First-principles data

compound & symmetry & system & theory & remark & result \\
\hline
MgMnCr$_{4}$Se$_{8}$ & F$\bar{4}$3m, cubic & - & r2SCAN & - & convex hull distance ΔE$_{hull}$ 0.0 meV atom⁻¹; E$_{coh}$ 3.76 eV atom⁻¹; crystallographic density D$_{x}$ 5.00 g/cc \\
chalcopyrite CuAlS$_{2}$ & - & - & r2SCAN & - & (s$_{11}$ + s$_{12}$) at T = 0 K 10.1 1/TPa; elastic compliance constant s$_{13}$ at T = 0 K -5.96 1/TPa; elastic compliance constant s$_{33}$ at T = 0 K 15.3 1/TPa \\
AgPdO2 & P2/m & - & HSE06 with spin–orbit coupling & - & σ/τ (undoped, best-conducting axis, 600 K) 0.00013 ×10¹⁸ per Ω m s; σ/τ (undoped, best-conducting axis, 900 K) 0.013 ×10¹⁸ per Ω m s; undoped σ/τ along the second-best conducting axis at 600 K 8.9e-05 ×10¹⁸ per Ω m s; undoped σ/τ along the second-best conducting axis at 900 K 0.0085 ×10¹⁸ per Ω m s; undoped electrical conductivity normalised by relaxation time τ (third principal axis, 600 K) 3.5e-05 ×10¹⁸ per Ω m s; undoped electrical conductivity normalised by relaxation time τ (third principal axis, 900 K) 0.0035 ×10¹⁸ per Ω m s \\
hexagonal GeO$_{2}$ & - & holes in the valence band & r²SCAN with spin–orbit coupling & The holes are so heavy that they may hop rather than move in bands, which the calculation assumes & absolute Seebeck coefficient S(T = 600 K) at doping level N = 1e+18 cm⁻³ 884 μV/K; absolute Seebeck coefficient S(T = 600 K) at doping level N = 1e+19 cm⁻³ 686 μV/K; absolute Seebeck coefficient S(T = 600 K) at doping level N = 1e+20 cm⁻³ 487 μV/K; absolute Seebeck coefficient S(T = 600 K) at doping level N = 1e+21 cm⁻³ 288 μV/K \\